{"formula": "kesterite CZGS", "case": "tantalum-on-germanium substitution (Ta(Ge)), 1 in 4", "xc": "r2SCAN", "substitution energy [eV]": -0.63}
{"formula": "Cu3Au-type NbIr3", "case": "hafnium-on-iridium substitution (Hf(Ir)), 1 in 24", "xc": "r2SCAN", "remark": "doubtful", "substitution energy [eV]": 0.60}